DFT results

Formula, Symmetry, Case, Functional, Remark, Result
4H-carborundum, "P63mc, No. 186", "B-Mg pair (B(C)–Mg(Si)), 4H polytype, charge -2, spin 1/2, on the quasi-cubic site of C and the quasi-cubic site of Si, about C3v symmetry, nucleus: Mg with 3 C at 2.07 Å and 1 B at 2.21 Å, part of the defect, 2.21 Å from the atom with the most spin", hybrid DFT (HSE06), -, C_Q(²⁵Mg) 15.6 MHz; nuclear quadrupole coupling asymmetry η 0.00; N↑ − N↓ in the atom's Voronoi cell 0.112 electrons; s-projected spin magnetization within the atom's PAW sphere 0.007 electrons; spin-up minus spin-down p occupation in the atom's PAW sphere 0.025 electrons; d-orbital spin population in the atom's PAW sphere 0.007 electrons
fluorinated m-HfO2(001) (7.6 bridging F nm⁻²), -, "recoil ejection of F from the surface, kick 50° from the outward normal at a random open azimuth to the outermost F, which has 2 F-Hf bonds to the surface, 1.06 nm² cell at 0 K", r²SCAN molecular dynamics, "not checked against measurements; a weaker kick sends it skimming sideways, and might free it in the end; from the kinematics of one elastic head-on hit from behind, so not a sputtering threshold", incident He ion energy E_i at which T_max reaches the recoil threshold 23.6 eV; incident Ne ion energy E_i at which T_max reaches the recoil threshold 13.6 eV; incident Ar ion energy E_i at which T_max reaches the recoil threshold 15.5 eV; incident Kr ion energy E_i at which T_max reaches the recoil threshold 22.5 eV; incident Xe ion energy E_i at which T_max reaches the recoil threshold 30.7 eV; knock-on threshold (incident electron energy) 106 keV